At the PBEsol ΔSCF on r2SCAN+rVV10 geometries level, a surface Cu atom (bonded to 9 Cu, and to Br of the adsorbate; level with the adsorbate-free surface's top heavy atom; one of 4 alike) beside intact adsorbed AlBr3 on bare Cu(111) slab (θ = 1.14 nm⁻²) (remark: its lab check passed, but had no case like this) shows a core-level Cu 2p3/2 binding energy (from the Fermi level, calibrated to one measured line) of 932.56 eV and a core-level Cu 2p3/2 binding-energy shift (relative to the substrate's own line) of -0.25 eV.